Calculated properties

InCl3 on a clean germanium (100) surface, p(2×2) reconstruction with asymmetric (buckled) dimers, adsorbed as the whole molecule, 0.78 per square nanometre by r2SCAN+rVV10 (remark: partly dissociated, with a bond stretched by over 18%; at best metastable, as a reacted form is lower in r2SCAN+rVV10) -> shortest adsorbate–surface In–Ge distance 2.59 angstrom, shortest adsorbate–surface Cl–Ge distance 2.34 angstrom, maximum adsorption-induced In–Cl bond length change 0.439 angstrom